First-principles data

With r²SCAN+rVV10, we obtain for a Fe3Si(100)/AgCuS(010) junction a shortest interatomic distance across the interface of 2.29 angstrom and an interface dipole potential step ΔV of -0.845 eV.
Calculations on Fm-3m Al(110) on R-3 In6WO12(11-20), fit 3 with r²SCAN+rVV10 yield a shortest interatomic distance across the interface of 1.77 angstrom and an interface dipole potential step ΔV of 0.902 eV.